[GW (G₀W₀@PBE)] wurtzite AlAs (P6_3mc), under biaxial strain of -3% in the (0001) plane: calculated energy gap = 2.10 eV [lab value: unstrained AlAs (zincblende, F-43m): band gap 2.15 eV (298 K)]
[GW (G₀W₀@PBE)] ordered Sn0.5Si0.5O2 (Cmmm), pressurized to 8 GPa: calculated energy gap = 4.26 eV
[r²SCANh] Mg3ZnO4 (R-3m), +1% uniaxial strain along [11-20], other dimensions held: calculated energy gap = 4.67 eV
[GLLB-SC] NaLiNb2O6 (R3), at 8 GPa: calculated energy gap = 5.68 eV